Q: What does HSE06 hybrid DFT give for ordered Rb0.5K0.5O (P-62m, no. 189)?
A: The volume per atom is 19.7 Å³ per atom.

Task: estimate the r2SCAN+rVV10 result for Cs2MgHgBr6 (Fm-3m).
Answer: m*_DOS,e 0.20 m_0, smallest principal value of the conduction-band effective mass tensor 0.21 m_0, electron effective mass in the heaviest direction 0.21 m_0, splitting between the lowest and next conduction bands at the conduction band minimum 4.53 eV, m*_DOS,h 6.83 m_0 and lowest hole effective mass in any crystal direction 1.95 m_0

Q: What does r2SCAN meta-GGA give for Mg3Li3P2N (I-4m2, no. 119)?
A: The ρ is 2.18 g/cm^3, the energy above the convex hull of competing phases is 119 meV atom⁻¹ and the E_coh is 3.15 eV/atom.

Q: What does r2SCAN meta-GGA give for MnMo6 (R-3, no. 148)?
A: The E_f is 0.05 eV/atom.

Task: estimate the r2SCAN+rVV10 result for MgLiCl3 (C2/m, no. 12).
Answer: magnetization M 0.00 μB per atom

Q: What does r2SCAN meta-GGA give for Zn2H4C(CO3)2 (Cm)?
A: The ρ is 2.76 g/cm^3, the energy above the convex hull of competing phases is 104 meV atom⁻¹ and the E_coh is 4.54 eV/atom.

Task: estimate the isotropic Eliashberg theory in r2SCAN result for La2CH (R-3m, no. 166).
Answer: superconducting transition temperature from isotropic Eliashberg theory 0.8 K

Q: What does r2SCAN+rVV10 give for IrMo2B2 (Immm, no. 71)?
A: The ρ is 12.02 g/cm^3, the energy above the convex hull of competing phases is 51 meV atom⁻¹, the E_coh is 6.87 eV/atom and the total density of states (TDOS) at EF is 0.45 per eV per atom.

Q: What does r2SCAN meta-GGA give for Dy2Ge2O7 (P2_1/c, no. 14)?
A: The bulk modulus B0 is 123 GPa.

Task: estimate the r2SCAN, of the electrons alone, at long wavelengths result for Pb2Na2O3 (R32, no. 155).
Answer: n 2.179 and birefringence 0.099

Task: estimate the r2SCAN meta-GGA result for Ta2BaLi2O7 (I4/mmm, no. 139).
Answer: volume per atom 12.0 Å³ per atom

Task: estimate the r2SCAN+rVV10 result for TlScS2 (P63/mmc).
Answer: min. optical phonon freq. (Γ point) 35 1/cm and maximum zone-center phonon frequency without the nonanalytic correction 373 1/cm